Relaxed structures from a DFT study of these cases, among others:
- the reaction ZrBr3* + F* + HBr(g) → ZrBr4* + HF(g) at the added Zr atom (originally bonded to 6 F) on β-ZrF4(100) with one added ZrF4 unit
- the reaction ZrBr4* → ZrBr4(g) at the added Zr atom (originally bonded to 6 F) on β-ZrF4(100) with one added ZrF4 unit
- the reaction Zr* + 4 F* → ZrF4(g) at the added Zr atom (originally bonded to 6 F) on β-ZrF4(100) with one added ZrF4 unit
- the reaction Zr* + 4 F* + 4 HBr(g) → ZrBr4(g) + 4 HF(g) at the added Zr atom (originally bonded to 6 F) on β-ZrF4(100) with one added ZrF4 unit
- the etch reaction ZrF4(s) + 4 HBr(g) → ZrBr4(g) + 4 HF(g) of bulk ZrF4 (C2/c)
- the reaction ZrBr3* + F* + SiBr4(g) → ZrBr4* + SiFBr3(g) at the added Zr atom (originally bonded to 6 F) on β-ZrF4(100) with one added ZrF4 unit
- the reaction Zr* + 4 F* + 4 SiBr4(g) → ZrBr4(g) + 4 SiFBr3(g) at the added Zr atom (originally bonded to 6 F) on β-ZrF4(100) with one added ZrF4 unit
- the added Zr atom (originally bonded to 6 F) carrying 3 Br (the surface has 3 F fewer) on β-ZrF4(100) with one added ZrF4 unit

They can include metastable forms and reference structures, such as a clean host or a free molecule. Learned potentials proposed many of the starting structures, and made any amorphous part.

A slab (Br4F128Zr33), relaxed in r2SCAN+rVV10 with the first 54 atoms held:
165
Lattice="12.5928 0 0 3.1541 12.1914 0 0 0 35" pbc="T T F"
F 8.293 0.229 6.013
F 3.203 1.425 6
F 3.574 6.325 6.014
F 11.076 7.521 6
F 10.513 4.226 6.604
F 6.764 6.041 6.618
F 5.794 10.322 6.604
F 14.638 12.137 6.617
F 1.495 4.386 6.896
F 9.369 10.482 6.896
F 5.878 0.895 7.079
F 13.751 6.991 7.079
F 4.005 3.724 7.285
F 11.879 9.819 7.285
Zr 4.113 1.719 7.613
Zr 2.83 5.574 7.57
Zr 11.987 7.815 7.613
Zr 10.704 11.67 7.57
F 10.845 2.102 8.087
F 6.126 8.197 8.088
F 8.74 5.354 8.188
F 4.021 11.45 8.188
F 11.486 5.972 8.32
F 6.767 12.068 8.32
F 4.787 5.819 8.4
F 12.66 11.915 8.4
Zr 11.532 0.152 8.48
Zr 10.416 4.125 8.471
Zr 6.812 6.248 8.48
Zr 5.697 10.221 8.471
F 7.436 0.999 9.049
F 2.662 2.151 9
F 2.717 7.094 9.049
F 10.536 8.247 9.001
F 0.376 1.393 9.327
F 5.309 2.244 9.284
F 8.855 3.015 9.265
F 12.305 3.808 9.312
F 6.688 4.335 9.289
F 8.249 7.488 9.327
F 13.182 8.34 9.285
F 4.135 9.111 9.265
F 7.586 9.904 9.312
F 14.561 10.431 9.289
F 2.225 4.56 9.396
F 10.1 10.656 9.396
F 10.72 0.757 10.428
Zr 7.088 2.545 10.386
Zr 1.327 2.974 10.4
F 10.132 5.055 10.414
F 6.001 6.853 10.428
Zr 2.369 8.641 10.386
Zr 9.201 9.069 10.4
F 5.413 11.15 10.414
F 6.209 0.952 11.433
F 14.062 7.047 11.426
F 1.833 1.192 11.456
F 8.639 1.641 11.485
F 3.089 3.356 11.494
F 8.032 4.051 11.459
F 13.396 4.642 11.543
F 9.71 7.287 11.45
F 3.914 7.731 11.5
F 10.968 9.442 11.485
F 3.309 10.143 11.476
F 8.664 10.737 11.54
F 12.283 2.456 11.565
F 5.624 3.483 11.552
F 7.569 8.548 11.565
F 13.494 9.565 11.553
Zr 9.381 5.39 12.343
F 12.211 0.088 12.372
Zr 10.606 1.464 12.362
F 10.292 3.486 12.384
F 7.489 6.186 12.358
Zr 5.886 7.557 12.368
F 5.578 9.576 12.359
Zr 4.663 11.482 12.351
F 12.962 11.782 12.743
F 5.084 5.688 12.77
F 11.387 5.684 12.788
F 6.661 11.778 12.786
F 4.601 1.788 13.128
F 10.566 11.284 13.117
Zr 8.683 12.088 13.146
Zr 4.298 3.811 13.173
F 2.687 5.184 13.168
Zr 13.404 5.998 13.152
F 12.459 7.886 13.175
Zr 12.174 9.918 13.173
F 2.191 7.418 13.89
F 1.479 0.645 13.98
F 6.907 1.256 13.967
F 9.291 1.78 13.966
F 2.644 2.827 14.027
F 13.069 4.046 14.022
F 8.615 4.33 14.015
F 9.37 6.746 13.968
F 4.615 7.904 14.015
F 10.499 8.96 14.003
F 11.79 1.86 14.079
F 6.229 3.64 14.061
F 7.104 7.955 14.065
F 14.093 9.767 14.054
F 8.352 10.172 14.051
F 3.982 10.393 14.059
F 4.868 0.236 15.077
Zr 0.954 2.326 15.127
Zr 7.825 2.713 15.116
F 4.17 4.534 15.115
F 12.831 6.285 15.112
Zr 8.855 8.418 15.121
Zr 3.082 8.813 15.128
F 12.015 10.681 15.118
F 9.597 3.179 16.078
F 3.401 6.915 16.091
F 10.537 7.581 16.149
F 8.262 0.926 16.212
F 2.598 1.46 16.224
F 6.091 2.227 16.224
F 1.865 3.892 16.242
F 0.186 0.708 16.258
F 8.139 6.82 16.28
F 13.955 8.321 16.255
F 9.719 9.977 16.287
F 15.243 10.444 16.323
F 4.724 8.982 16.427
F 7.367 9.136 16.398
F 12.164 3.085 16.455
F 7.4 4.259 16.501
Zr 4.504 1.141 17.02
Zr 3.315 5.099 17.039
F 6.837 11.429 17.049
F 11.414 5.373 17.072
F 5.367 5.665 17.138
Zr 12.37 7.21 17.061
Zr 11.203 11.212 17.078
F 4.105 3.177 17.336
F 13.247 11.672 17.311
F 11.954 9.274 17.368
F 9.373 12.184 17.414
F 14.065 6.04 17.497
F 4.576 11.209 17.786
Zr 10.637 3.585 17.917
Zr 7.264 5.761 17.883
Zr 6.063 9.729 17.942
Zr 15.205 11.87 17.884
F 11.265 1.543 18.192
F 9.211 5.291 18.222
F 6.653 7.66 18.348
F 9.036 2.797 18.619
F 4.218 1.061 18.874
F 3.512 5.13 18.901
F 12.046 7.172 18.906
F 14.79 10.154 18.911
F 11.254 11.266 18.95
F 4.657 9.24 19.334
F 7.32 10.101 19.288
F 11.688 3.962 19.435
F 6.784 5.018 19.532
Br 0.454 0.259 20.27
Br 2.387 7.282 20.731
Zr 3.062 9.656 20.869
Br 13.653 10.511 22.067
Br 4.847 9.71 22.589

A slab (Br4F128Zr33), relaxed in r2SCAN+rVV10 with the first 54 atoms held:
165
Lattice="12.5928 0 0 3.1541 12.1914 0 0 0 35" pbc="T T F"
F 8.293 0.229 6.013
F 3.203 1.425 6
F 3.574 6.325 6.014
F 11.076 7.521 6
F 10.513 4.226 6.604
F 6.764 6.041 6.618
F 5.794 10.322 6.604
F 14.638 12.137 6.617
F 1.495 4.386 6.896
F 9.369 10.482 6.896
F 5.878 0.895 7.079
F 13.751 6.991 7.079
F 4.005 3.724 7.285
F 11.879 9.819 7.285
Zr 4.113 1.719 7.613
Zr 2.83 5.574 7.57
Zr 11.987 7.815 7.613
Zr 10.704 11.67 7.57
F 10.845 2.102 8.087
F 6.126 8.197 8.088
F 8.74 5.354 8.188
F 4.021 11.45 8.188
F 11.486 5.972 8.32
F 6.767 12.068 8.32
F 4.787 5.819 8.4
F 12.66 11.915 8.4
Zr 11.532 0.152 8.48
Zr 10.416 4.125 8.471
Zr 6.812 6.248 8.48
Zr 5.697 10.221 8.471
F 7.436 0.999 9.049
F 2.662 2.151 9
F 2.717 7.094 9.049
F 10.536 8.247 9.001
F 0.376 1.393 9.327
F 5.309 2.244 9.284
F 8.855 3.015 9.265
F 12.305 3.808 9.312
F 6.688 4.335 9.289
F 8.249 7.488 9.327
F 13.182 8.34 9.285
F 4.135 9.111 9.265
F 7.586 9.904 9.312
F 14.561 10.431 9.289
F 2.225 4.56 9.396
F 10.1 10.656 9.396
F 10.72 0.757 10.428
Zr 7.088 2.545 10.386
Zr 1.327 2.974 10.4
F 10.132 5.055 10.414
F 6.001 6.853 10.428
Zr 2.369 8.641 10.386
Zr 9.201 9.069 10.4
F 5.413 11.15 10.414
F 6.196 0.963 11.446
F 14.064 7.05 11.431
F 1.843 1.19 11.451
F 8.639 1.637 11.48
F 3.1 3.356 11.468
F 5.62 3.485 11.546
F 8.032 4.05 11.458
F 13.389 4.638 11.542
F 9.707 7.296 11.452
F 3.919 7.736 11.507
F 10.977 9.444 11.48
F 3.312 10.141 11.479
F 8.68 10.738 11.545
F 12.296 2.448 11.578
F 7.561 8.555 11.562
F 13.497 9.568 11.553
Zr 9.382 5.39 12.338
Zr 4.668 11.487 12.347
F 12.217 0.088 12.366
Zr 10.607 1.464 12.368
F 10.306 3.486 12.366
F 7.49 6.188 12.352
Zr 5.892 7.559 12.37
F 5.575 9.582 12.383
F 12.972 11.778 12.746
F 5.081 5.7 12.778
F 11.385 5.698 12.771
F 6.671 11.779 12.783
F 2.682 5.187 13.139
F 10.576 11.298 13.12
F 4.587 1.789 13.171
Zr 4.295 3.812 13.158
Zr 13.396 5.985 13.154
F 12.478 7.89 13.188
Zr 12.169 9.918 13.162
Zr 8.687 12.092 13.165
F 2.591 2.844 13.95
F 2.207 7.395 13.896
F 1.497 0.637 13.973
F 6.885 1.278 13.976
F 9.285 1.79 13.952
F 6.228 3.662 14.037
F 13.034 4.042 14.031
F 8.648 4.332 13.995
F 9.37 6.743 13.971
F 4.62 7.92 14.029
F 10.503 8.956 13.989
F 14.106 9.766 14.049
F 8.368 10.168 14.038
F 11.798 1.826 14.103
F 7.109 7.947 14.073
F 3.953 10.411 14.071
F 4.885 0.203 15.124
Zr 0.977 2.32 15.122
Zr 7.825 2.755 15.124
F 4.128 4.501 15.099
F 12.823 6.266 15.106
Zr 8.867 8.41 15.126
Zr 3.067 8.809 15.094
F 12.031 10.684 15.105
F 2.693 1.53 16.139
F 9.608 3.12 16.094
F 3.468 6.993 16.138
F 10.574 7.586 16.134
F 8.18 0.929 16.169
F 6.066 2.291 16.248
F 1.865 3.899 16.242
F 13.939 8.299 16.206
F 0.35 0.663 16.296
F 8.183 6.878 16.347
F 7.379 9.255 16.341
F 9.747 9.966 16.277
F 7.447 4.341 16.386
F 4.732 9.184 16.387
F 15.186 10.383 16.416
F 12.155 3.013 16.48
Zr 4.525 1.18 17.037
Zr 3.358 5.126 17.044
F 5.393 5.57 17.031
Zr 11.203 11.232 17.048
F 11.442 5.367 17.146
Zr 12.375 7.199 17.069
F 6.623 11.531 17.127
F 13.257 11.869 17.164
F 4.059 3.202 17.446
F 11.998 9.318 17.357
F 9.343 12.151 17.407
F 14.09 6.051 17.455
Zr 10.693 3.485 17.947
Zr 7.265 5.771 17.948
Zr 6.068 9.713 17.883
Zr 15.14 11.822 17.88
F 6.245 7.65 17.968
F 9.158 4.914 18.139
F 4.434 11.021 18.254
F 11.763 1.514 18.487
F 9.313 2.325 18.577
F 4.311 1.076 18.897
F 3.552 5.396 18.893
F 12.185 7.24 18.93
F 11.346 11.355 18.908
F 7.76 10.034 18.957
F 6.576 4.507 19.151
F 14.611 10.879 19.414
F 11.591 4.022 19.512
F 5.614 9.235 19.787
Br 8.46 7.147 19.929
Zr 7.408 9.558 21.115
Br 6.36 11.775 21.554
Br 9.744 10.04 21.763
Br 6.473 8.17 22.935

A slab (Br4F128Zr33), relaxed in r2SCAN+rVV10 with the first 54 atoms held:
165
Lattice="12.5928 0 0 3.1541 12.1914 0 0 0 35" pbc="T T F"
F 8.293 0.229 6.013
F 3.203 1.425 6
F 3.574 6.325 6.014
F 11.076 7.521 6
F 10.513 4.226 6.604
F 6.764 6.041 6.618
F 5.794 10.322 6.604
F 14.638 12.137 6.617
F 1.495 4.386 6.896
F 9.369 10.482 6.896
F 5.878 0.895 7.079
F 13.751 6.991 7.079
F 4.005 3.724 7.285
F 11.879 9.819 7.285
Zr 4.113 1.719 7.613
Zr 2.83 5.574 7.57
Zr 11.987 7.815 7.613
Zr 10.704 11.67 7.57
F 10.845 2.102 8.087
F 6.126 8.197 8.088
F 8.74 5.354 8.188
F 4.021 11.45 8.188
F 11.486 5.972 8.32
F 6.767 12.068 8.32
F 4.787 5.819 8.4
F 12.66 11.915 8.4
Zr 11.532 0.152 8.48
Zr 10.416 4.125 8.471
Zr 6.812 6.248 8.48
Zr 5.697 10.221 8.471
F 7.436 0.999 9.049
F 2.662 2.151 9
F 2.717 7.094 9.049
F 10.536 8.247 9.001
F 0.376 1.393 9.327
F 5.309 2.244 9.284
F 8.855 3.015 9.265
F 12.305 3.808 9.312
F 6.688 4.335 9.289
F 8.249 7.488 9.327
F 13.182 8.34 9.285
F 4.135 9.111 9.265
F 7.586 9.904 9.312
F 14.561 10.431 9.289
F 2.225 4.56 9.396
F 10.1 10.656 9.396
F 10.72 0.757 10.428
Zr 7.088 2.545 10.386
Zr 1.327 2.974 10.4
F 10.132 5.055 10.414
F 6.001 6.853 10.428
Zr 2.369 8.641 10.386
Zr 9.201 9.069 10.4
F 5.413 11.15 10.414
F 6.209 0.96 11.439
F 14.077 7.055 11.443
F 9.707 7.293 11.434
F 1.833 1.189 11.452
F 8.64 1.632 11.484
F 3.089 3.352 11.494
F 5.617 3.492 11.543
F 8.03 4.041 11.468
F 13.4 4.645 11.543
F 3.919 7.741 11.508
F 10.985 9.438 11.478
F 3.31 10.144 11.479
F 8.68 10.74 11.536
F 12.285 2.458 11.564
F 7.553 8.56 11.553
F 13.5 9.573 11.563
Zr 9.38 5.388 12.337
F 7.487 6.184 12.341
F 12.217 0.094 12.37
Zr 10.603 1.468 12.366
F 10.294 3.487 12.374
Zr 5.887 7.561 12.367
F 5.569 9.587 12.398
Zr 4.665 11.486 12.353
F 5.08 5.702 12.781
F 11.393 5.684 12.762
F 6.672 11.789 12.769
F 12.984 11.78 12.775
F 4.615 1.792 13.142
F 10.586 11.299 13.095
Zr 4.306 3.812 13.173
F 2.685 5.174 13.171
Zr 13.398 5.985 13.163
F 12.476 7.886 13.182
Zr 12.171 9.917 13.163
Zr 8.693 12.09 13.152
F 9.387 6.769 13.912
F 2.207 7.385 13.932
F 1.495 0.639 13.974
F 6.905 1.251 14.002
F 9.287 1.798 13.969
F 2.651 2.816 14.019
F 6.251 3.647 14.036
F 13.071 4.034 14.025
F 8.648 4.345 14.029
F 4.615 7.927 14.041
F 7.102 7.956 14.04
F 10.518 8.987 13.996
F 8.361 10.168 14.02
F 11.792 1.873 14.073
F 14.068 9.75 14.098
F 3.923 10.407 14.088
F 4.864 0.225 15.087
Zr 0.964 2.316 15.13
Zr 7.829 2.745 15.145
F 4.194 4.537 15.115
F 12.772 6.25 15.105
Zr 8.855 8.399 15.109
Zr 3.076 8.8 15.134
F 12.001 10.756 15.142
F 9.604 3.127 16.128
F 10.564 7.577 16.069
F 12.731 0.684 16.192
F 8.235 0.901 16.219
F 2.585 1.45 16.219
F 6.065 2.25 16.222
F 1.916 3.858 16.228
F 8.13 6.755 16.161
F 3.52 6.991 16.173
F 13.953 8.249 16.217
F 9.72 10.026 16.209
F 7.413 9.138 16.363
F 4.719 9.195 16.45
F 12.172 3.08 16.493
F 7.401 4.285 16.482
F 15.112 10.378 16.456
Zr 4.485 1.151 17.007
Zr 11.161 11.184 17.036
F 6.758 11.454 17.008
Zr 3.374 5.112 17.056
Zr 12.366 7.178 17.079
F 5.423 5.589 17.207
F 11.393 5.389 17.274
F 11.99 9.293 17.263
F 6.221 0.029 17.424
F 4.09 3.17 17.403
F 14.087 5.981 17.352
F 13.112 11.72 17.582
Zr 7.377 5.84 17.928
Zr 15.177 11.819 17.903
Zr 10.711 3.422 17.99
Zr 6.079 9.745 17.954
F 4.539 11.335 18.033
F 9.102 4.73 18.244
F 6.431 7.691 18.155
F 11.838 1.527 18.484
F 9.382 2.167 18.573
F 4.132 1.005 18.848
F 3.444 5.25 18.923
F 12.598 7.357 18.926
F 10.636 10.654 18.89
Br 9.386 7.504 19.012
F 7.772 10.146 19.004
F 5.123 9.407 19.539
F 14.908 10.916 19.522
F 11.551 3.978 19.578
F 6.766 5.155 19.56
Zr 9.306 9.888 20.584
Br 6.047 0.073 21.297
Br 11.394 9.108 21.666
Br 7.57 8.884 22.037

A slab (Br4F128Zr33), relaxed in r2SCAN+rVV10 with the first 54 atoms held:
165
Lattice="12.5928 0 0 3.1541 12.1914 0 0 0 35" pbc="T T F"
F 8.293 0.229 6.013
F 3.203 1.425 6
F 3.574 6.325 6.014
F 11.076 7.521 6
F 10.513 4.226 6.604
F 6.764 6.041 6.618
F 5.794 10.322 6.604
F 14.638 12.137 6.617
F 1.495 4.386 6.896
F 9.369 10.482 6.896
F 5.878 0.895 7.079
F 13.751 6.991 7.079
F 4.005 3.724 7.285
F 11.879 9.819 7.285
Zr 4.113 1.719 7.613
Zr 2.83 5.574 7.57
Zr 11.987 7.815 7.613
Zr 10.704 11.67 7.57
F 10.845 2.102 8.087
F 6.126 8.197 8.088
F 8.74 5.354 8.188
F 4.021 11.45 8.188
F 11.486 5.972 8.32
F 6.767 12.068 8.32
F 4.787 5.819 8.4
F 12.66 11.915 8.4
Zr 11.532 0.152 8.48
Zr 10.416 4.125 8.471
Zr 6.812 6.248 8.48
Zr 5.697 10.221 8.471
F 7.436 0.999 9.049
F 2.662 2.151 9
F 2.717 7.094 9.049
F 10.536 8.247 9.001
F 0.376 1.393 9.327
F 5.309 2.244 9.284
F 8.855 3.015 9.265
F 12.305 3.808 9.312
F 6.688 4.335 9.289
F 8.249 7.488 9.327
F 13.182 8.34 9.285
F 4.135 9.111 9.265
F 7.586 9.904 9.312
F 14.561 10.431 9.289
F 2.225 4.56 9.396
F 10.1 10.656 9.396
F 10.72 0.757 10.428
Zr 7.088 2.545 10.386
Zr 1.327 2.974 10.4
F 10.132 5.055 10.414
F 6.001 6.853 10.428
Zr 2.369 8.641 10.386
Zr 9.201 9.069 10.4
F 5.413 11.15 10.414
F 14.068 7.059 11.44
F 11.001 9.433 11.441
F 6.196 0.976 11.46
F 1.844 1.19 11.456
F 8.64 1.629 11.481
F 3.096 3.357 11.484
F 5.61 3.496 11.536
F 8.034 4.036 11.461
F 9.713 7.302 11.453
F 3.927 7.741 11.513
F 3.317 10.14 11.481
F 8.67 10.738 11.539
F 12.297 2.449 11.569
F 13.409 4.634 11.564
F 7.555 8.555 11.558
F 13.508 9.581 11.557
F 10.308 3.485 12.349
Zr 9.387 5.393 12.327
F 7.493 6.177 12.32
F 12.227 0.093 12.362
Zr 10.611 1.469 12.358
Zr 5.894 7.558 12.378
F 5.582 9.588 12.407
Zr 4.67 11.483 12.352
F 5.083 5.701 12.806
F 11.39 5.689 12.774
F 6.673 11.792 12.783
F 12.996 11.784 12.753
F 10.59 11.322 13.017
Zr 12.165 9.925 13.128
F 4.612 1.789 13.185
Zr 4.294 3.807 13.159
F 2.68 5.183 13.197
Zr 13.391 5.998 13.192
F 12.458 7.896 13.178
Zr 8.689 12.083 13.173
F 2.214 7.439 13.87
F 10.485 9.018 13.939
F 1.497 0.619 13.987
F 6.898 1.223 14.045
F 9.289 1.8 13.95
F 2.608 2.804 13.975
F 6.253 3.632 14.002
F 13.049 4.036 14.048
F 8.668 4.332 13.979
F 9.37 6.737 13.961
F 7.143 7.902 14.05
F 8.38 10.189 14.037
F 11.795 1.848 14.086
F 4.64 7.941 14.057
F 14.035 9.769 14.117
F 3.917 10.401 14.086
Zr 0.971 2.309 15.125
Zr 7.84 2.765 15.102
F 4.153 4.447 15.111
F 12.825 6.275 15.123
Zr 8.895 8.396 15.13
Zr 3.063 8.802 15.131
F 11.958 10.841 15.062
F 4.873 0.215 15.155
F 10.681 7.627 15.961
F 9.596 3.167 16.115
F 3.467 6.946 16.087
F 0.233 0.693 16.234
F 8.268 0.976 16.2
F 2.666 1.42 16.229
F 13.967 8.246 16.227
F 7.321 9.211 16.192
F 6.106 2.32 16.272
F 1.89 3.811 16.25
F 7.447 4.425 16.27
F 9.75 10.002 16.274
F 15.136 10.394 16.438
F 12.14 3.084 16.48
F 8.288 6.912 16.465
F 4.692 9.131 16.518
Zr 3.325 5.118 17.03
F 5.375 5.577 17.005
Zr 11.224 11.262 16.963
Zr 4.553 1.208 17.06
Zr 12.356 7.275 17.201
F 12.083 9.432 17.18
F 6.901 11.47 17.344
F 6.298 0.023 17.397
F 4.051 3.198 17.446
F 11.47 5.452 17.384
F 14.057 5.952 17.374
F 13.21 11.851 17.37
Zr 7.229 5.693 17.909
Zr 6.165 9.659 17.922
Zr 15.208 11.825 17.896
Zr 10.696 3.481 17.972
F 6.304 7.579 18.045
F 9.138 4.9 18.14
F 4.533 11.19 18.077
F 11.803 1.535 18.471
F 10.485 7.851 18.473
F 9.328 2.29 18.578
F 8.121 9.412 18.654
F 4.469 1.146 18.938
F 6.563 4.253 18.925
F 3.55 5.4 18.875
F 13.03 7.679 18.909
F 14.799 10.957 19.511
F 11.492 3.975 19.608
Br 11.129 10.984 19.608
F 5.605 9.501 19.708
Zr 9.598 8.718 20.138
Br 7.976 6.616 20.399
Br 11.258 7.787 21.712
Br 8.327 10.136 21.761

A slab (Br4F128Zr33), relaxed in r2SCAN+rVV10 with the first 54 atoms held:
165
Lattice="12.5928 0 0 3.1541 12.1914 0 0 0 35" pbc="T T F"
F 8.293 0.229 6.013
F 3.203 1.425 6
F 3.574 6.325 6.014
F 11.076 7.521 6
F 10.513 4.226 6.604
F 6.764 6.041 6.618
F 5.794 10.322 6.604
F 14.638 12.137 6.617
F 1.495 4.386 6.896
F 9.369 10.482 6.896
F 5.878 0.895 7.079
F 13.751 6.991 7.079
F 4.005 3.724 7.285
F 11.879 9.819 7.285
Zr 4.113 1.719 7.613
Zr 2.83 5.574 7.57
Zr 11.987 7.815 7.613
Zr 10.704 11.67 7.57
F 10.845 2.102 8.087
F 6.126 8.197 8.088
F 8.74 5.354 8.188
F 4.021 11.45 8.188
F 11.486 5.972 8.32
F 6.767 12.068 8.32
F 4.787 5.819 8.4
F 12.66 11.915 8.4
Zr 11.532 0.152 8.48
Zr 10.416 4.125 8.471
Zr 6.812 6.248 8.48
Zr 5.697 10.221 8.471
F 7.436 0.999 9.049
F 2.662 2.151 9
F 2.717 7.094 9.049
F 10.536 8.247 9.001
F 0.376 1.393 9.327
F 5.309 2.244 9.284
F 8.855 3.015 9.265
F 12.305 3.808 9.312
F 6.688 4.335 9.289
F 8.249 7.488 9.327
F 13.182 8.34 9.285
F 4.135 9.111 9.265
F 7.586 9.904 9.312
F 14.561 10.431 9.289
F 2.225 4.56 9.396
F 10.1 10.656 9.396
F 10.72 0.757 10.428
Zr 7.088 2.545 10.386
Zr 1.327 2.974 10.4
F 10.132 5.055 10.414
F 6.001 6.853 10.428
Zr 2.369 8.641 10.386
Zr 9.201 9.069 10.4
F 5.413 11.15 10.414
F 6.214 0.946 11.431
F 1.827 1.187 11.445
F 9.71 7.292 11.445
F 8.642 1.643 11.488
F 3.08 3.329 11.504
F 8.028 4.056 11.461
F 13.377 4.655 11.53
F 14.073 7.056 11.458
F 3.914 7.738 11.486
F 10.974 9.447 11.49
F 3.304 10.156 11.458
F 12.283 2.462 11.561
F 5.624 3.479 11.553
F 7.559 8.559 11.562
F 13.492 9.56 11.558
F 8.688 10.731 11.555
Zr 9.378 5.392 12.344
Zr 4.663 11.486 12.344
F 12.215 0.103 12.379
Zr 10.607 1.467 12.372
F 10.294 3.491 12.379
F 7.489 6.195 12.36
Zr 5.886 7.56 12.363
F 5.562 9.579 12.386
F 5.09 5.688 12.733
F 11.387 5.682 12.79
F 6.67 11.773 12.767
F 12.97 11.775 12.766
F 4.596 1.789 13.117
F 2.69 5.166 13.095
Zr 4.308 3.824 13.176
Zr 13.402 5.975 13.153
F 12.482 7.874 13.208
Zr 12.17 9.905 13.172
F 10.571 11.289 13.165
Zr 8.683 12.096 13.157
F 6.895 1.299 13.944
F 1.531 0.672 13.962
F 9.301 1.799 13.973
F 13.123 4.04 14.029
F 8.621 4.328 14.016
F 9.359 6.755 13.952
F 2.176 7.297 14.016
F 4.556 7.87 13.97
F 10.493 8.948 13.997
F 14.123 9.727 14.044
F 3.899 10.439 14.022
F 11.824 1.892 14.072
F 2.712 2.841 14.106
F 6.204 3.656 14.079
F 7.071 7.972 14.077
F 8.342 10.175 14.063
F 4.864 0.233 15.095
Zr 1.003 2.307 15.142
Zr 7.81 2.737 15.132
F 4.164 4.674 15.091
F 12.689 6.226 15.135
Zr 8.829 8.421 15.134
Zr 3.097 8.812 15.12
F 12.065 10.627 15.124
F 8.221 0.895 16.136
F 9.62 3.136 16.114
F 10.531 7.552 16.137
F 4.89 9.291 16.061
F 0.172 0.663 16.167
F 8.139 6.778 16.231
F 13.85 8.276 16.153
F 2.581 1.463 16.293
F 6.095 2.198 16.251
F 1.892 3.948 16.266
F 3.472 7.072 16.267
F 9.787 9.965 16.264
F 7.372 4.298 16.438
F 12.181 3.067 16.461
F 7.457 9.144 16.485
F 2.663 10.26 16.551
Zr 12.337 7.161 16.995
Zr 11.251 11.217 17.047
Zr 4.511 1.104 17.065
Zr 3.396 5.144 17.075
F 13.326 11.796 17.096
F 11.351 5.326 17.215
F 5.414 5.673 17.229
F 6.774 11.441 17.15
F 4.116 3.197 17.317
F 11.985 9.24 17.411
F 9.397 12.128 17.436
F 14.015 6.1 17.516
Zr 10.713 3.332 17.921
Zr 5.93 9.612 17.939
Zr 15.198 11.832 17.896
Zr 7.418 5.772 17.971
F 9.043 4.471 18.24
F 4.522 11.331 18.169
F 6.646 7.656 18.35
F 9.508 1.954 18.443
F 11.98 1.591 18.48
F 4.297 8.805 18.54
F 4.347 1.128 18.929
F 3.392 5.168 18.945
F 9.02 6.779 18.887
F 11.755 7.202 18.924
F 11.496 11.416 18.889
F 6.679 4.926 19.472
F 14.629 11.063 19.506
F 6.684 10.17 19.568
Br 11.514 4.275 20.195
Br 9.655 9.446 20.535
Zr 10.352 7.074 20.602
Br 8.658 5.978 22.041
Br 12.286 7.272 22.153
